Ti at the coincidence interface of Ir(111) with Ti-terminated TiN(111), one solute atom per 1.02 nm², matched at 16:13 surface cells, rotated by 13.9°, TiN strained by 0.8% and 0.8% by DFT-r2SCAN (remark: not checked against measurements; an idealized interface, with no sites tried inside the TiN; the conductor would break within itself first) -> E$_{seg}$^FS, solute from a bulk substitutional site in Ir to the Ir fracture surface (negative = binding) -0.31 eV
Th solute at the CSL-matched Ir(111)‖Ti(0001) interface, one solute per 1.02 nm² of interface, lattice-matched at 16:13 surface cells with a 13.9° twist, mismatch strain of 2.7% and 2.7% taken up by Ti by DFT-r2SCAN (remark: not checked against measurements; an idealized interface, with no sites tried inside the Ti; the interface's composition is only metastable; a lower structure may exist; the conductor would break within itself first) -> E$_{seg}$^FS (solute on the Ti fracture surface vs. substitutional in bulk Ir, negative if bound) -0.38 eV
chlorine impurity at the CSL Σ3 (111)[1$\bar{1}$0] symmetric tilt boundary in face-centred cubic iridium, solute concentration at the boundary of 1 atom/0.77 nm² by DFT-r2SCAN (remark: not checked against measurements) -> surface binding energy of the solute relative to a substitutional site in bulk Ir, negative for binding, for the site inherited from the cleaved boundary -4.88 eV
Th at the coincidence interface of Ir(111) with bcc Ta(110), one solute atom per 0.77 nm², matched at 6:5 surface cells, rotated by 19.5°, Ta strained by 0.8% and -1.3% by DFT-r2SCAN (remark: not checked against measurements; an idealized interface, with no sites tried inside the Ta; the conductor would break within itself first) -> E$_{seg}$^FS (solute on the Ta fracture surface vs. substitutional in bulk Ir, negative if bound) -0.94 eV